First-principles data

Calculations on Al$_6$AsPS$_4$ (C2/m, no. 12) with HSE06 hybrid DFT yield a formation energy from the elements of -0.55 eV atom⁻¹.
With r2SCAN meta-GGA, we obtain for IrNiGeSi (Pmc2$_1$, no. 26) a formation energy from the elements of -0.41 eV atom⁻¹.
With SevenNet-l3i5 (machine-learned potential), we obtain for Ti$_5$Ta intermetallic (P$\bar{1}$, no. 2) a formation energy from the elements of 0.03 eV atom⁻¹.
With SevenNet-0 (machine-learned potential), we obtain for MoNiAl intermetallic (P$\bar{6}$m2, no. 187) a formation energy from the elements of -0.25 eV atom⁻¹.
Calculations on LiAuTe$_2$ (lithium gold telluride) (P3m1, no. 156) with OFR2 yield a formation energy from the elements of -0.19 eV atom⁻¹.
With TM, we obtain for InGa3P3Sb (R3m) (remark: doubtful: it includes the strain energy of another functional's geometry) a formation energy from the elements of -0.14 eV atom⁻¹.
Calculations on Sc$_3$GaO (scandium gallium oxide) (P6$_3$/mmc, no. 194) with DFT-LDA yield a formation energy from the elements of -1.71 eV atom⁻¹.
With DFT (PBEsol), we obtain for Cs$_2$Ag$_2$SiC$_3$ (Pmm2, no. 25) a formation energy from the elements of 0.59 eV atom⁻¹.
With DFT (PBEsol), we obtain for Cu$_3$TaS$_3$Se (R3m, no. 160) a formation energy from the elements of -0.60 eV atom⁻¹.
Calculations on MoWO$_5$ (molybdenum tungsten oxide) (Amm2, no. 38) with TPSS (remark: doubtful: it includes the strain energy of another functional's geometry) yield a formation energy from the elements of -1.94 eV atom⁻¹.
Calculations on shirokshinite (KNaMg$_2$Si$_4$O$_{10}$F$_2$) with SOGGA11 (remark: doubtful: it includes the strain energy of another functional's geometry) yield a formation energy from the elements of -2.54 eV atom⁻¹.
Calculations on Cs$_2$KRbAu$_2$P$_2$ (Pm, no. 6) with r2SCAN meta-GGA yield a formation energy from the elements of -0.57 eV atom⁻¹.
With DFT (PBEsol), we obtain for Sn$_2$Nb$_2$O$_7$ (tin niobium oxide) (C2/m, no. 12) a formation energy from the elements of -2.16 eV atom⁻¹.
With r²SCAN+D3(BJ)+SOC, we obtain for V$_2$NbMoC$_3$ (vanadium niobium molybdenum carbide) (R3m, no. 160) a formation energy from the elements of -0.42 eV atom⁻¹.
Calculations on AgCuAl$_2$ intermetallic (I4/mmm, no. 139) with HSE06 hybrid DFT (remark: doubtful: it includes the strain energy of another functional's geometry) yield a formation energy from the elements of -0.03 eV atom⁻¹.
With optPBE-vdW, we obtain for Hf$_5$Zr$_3$S$_4$ (hafnium zirconium sulfide) (Cm, no. 8) a formation energy from the elements of -1.11 eV atom⁻¹.